Simulation summary

rev-vdW-DF2 run on D022 vanadium trialuminide, point defect Ir_V, 1/9 substitution (remark: doubtful: it includes the strain energy of another functional's geometry) finished: substitutional energy = -0.1 eV
r2SCAN+rVV10 run on InAl3As2Sb2 [Cm], Hg substituting for In, 1 in 4 (remark: doubtful: it includes the strain energy of another functional's geometry) finished: substitutional energy = 1.3 eV
GGA-PBEsol run on Nb4ZnSi [P4/mcc], point defect Ge_Si, 1/4 substitution finished: substitutional energy = 0.6 eV
HSE run on MgGeSn2O6 [R3], point defect Bi_Sn (site 1 of 2), 1/8 substitution (remark: doubtful: it includes the strain energy of another functional's geometry) finished: substitutional energy = 1.7 eV
vdW-DF2 run on BaCu2P2 [Cmme], point defect Te_P (4-fold site), 1/12 substitution (remark: doubtful: it includes the strain energy of another functional's geometry) finished: substitutional energy = 0.3 eV
WC run on GaAl2N2P [P1], Sn substituting for Al (site 3 of 4), 1 in 8 (remark: doubtful: it includes the strain energy of another functional's geometry) finished: substitutional energy = 3.0 eV
r²SCAN run on CdHgTe2 [P3m1], Li substituting for Hg (site 2 of 2), 1 in 8 finished: substitutional energy = -1.0 eV
PBEsol+D3 run on clinoenstatite-type magnesium metagermanate, point defect B_Ge, 1/8 substitution (remark: doubtful: it includes the strain energy of another functional's geometry) finished: substitutional energy = 0.1 eV
PET-MAD-S 1.6 (machine-learned potential) run on Hg4SSe3 [P3m1], point defect P_S, 1/4 substitution finished: substitutional energy = 1.0 eV
PET-OMat-S (machine-learned potential) run on AgInSe2 [R-3m], Co substituting for Ag, 1 in 7 finished: substitutional energy = 0.7 eV
r²SCAN run on Rb2Sb2SSe3 [P1], I substituting for Se (site 1 of 3), 1 in 12 finished: substitutional energy = 0.2 eV
HSE run on sillimanite (Al2SiO5), point defect Fe_Al (6-fold site), 1/8 substitution finished: substitutional energy = 3.8 eV
r²SCAN run on wadsleyite (magnesium orthosilicate) [Imma], point defect Cr_Si, 1/4 substitution finished: substitutional energy = 3.4 eV
GGA-PBEsol run on AgIn5Te8 [P-42m], point defect I_Te (next to 1 Ag and 2 In), 1/16 substitution finished: substitutional energy = 0.0 eV
MS-PBEl run on beta1-Cu3Al [Fm-3m], Sc substituting for Al, 1 in 8 (remark: doubtful: it includes the strain energy of another functional's geometry) finished: substitutional energy = 0.5 eV
SevenNet-l3i5 (machine-learned potential) run on Y8CN3 [R-3m], point defect Ta_Y (next to 3 N), 1/32 substitution finished: substitutional energy = 1.3 eV